Computed values

formula  system  functional  remark  O 1s binding energy shift in the initial-state approximation, relative to the O mean in the pristine film [eV]  initial-state ΔBE(O 1s) vs. the same atom without the defect [eV]
non-crystalline In-Zn oxide of metal composition In:Zn = 2:1  O atom (bonded to 2 In and 1 Zn; 3.30 Å from the defect) at interstitial H (charge +1; as a hydroxyl; nearest metals In at 2.7 Å, In at 2.8 Å, Zn at 2.8 Å, In at 2.9 Å and In at 3.1 Å)  r²SCAN  not checked against measurements; a learned potential made the glass; without the cell's charged background, about 0.2 eV higher per unit of positive charge; with the core hole its sign may differ  -0.26  0.02